{"compound": "InGaZnO4 with an amorphous structure", "system": "O atom (bonded to 2 In and 2 Ga at 1.87 to 2.38 Å), non-defective cell, melt-quench realization 3", "method": "HSE06 on r²SCAN geometries", "remark": "such values missed their lab check; a learned potential made the glass", "oxygen-17 quadrupolar coupling C_Q [MHz]": -1.91}